Computed values

1. tetragonal MgY2Au in P4/mmm: DFT-PBEsol bulk modulus 59 GPa
2. orthorhombic CaNiAg in Imma: MACE-MPA-0 (machine-learned potential) bulk modulus 62 GPa
3. tetragonal LaSc2Mg3 in P4/mmm: DFT-PBEsol bulk modulus 45 GPa
4. tetragonal Rb3AuI2 in I4/mmm: PET-MAD-S 1.6 (machine-learned potential) bulk modulus 10 GPa
5. trigonal Pb3GeSn2 in P3m1: DFT-HSE06 bulk modulus 36 GPa
6. tetragonal TiVC in I-42d: PET-MAD-S 1.6 (machine-learned potential) bulk modulus 209 GPa
7. triclinic ZnAlCl4 in P-1: HSE06+D3(BJ) bulk modulus 10 GPa
8. MgSnSe2 in R-3m: PET-OMAD-S (machine-learned potential) bulk modulus 57 GPa
9. Co3Ag2Cu in C2/m: PET-OMat-S (machine-learned potential) bulk modulus 128 GPa
10. monoclinic Ba2Cu2HfSe3S2 in C2/m: DFT-PBEsol bulk modulus 56 GPa
11. orthorhombic MgRuZn in Imma: PET-OMat-S (machine-learned potential) bulk modulus 115 GPa
12. BeCu2Br4 in I-42m: DFT-PBEsol bulk modulus 30 GPa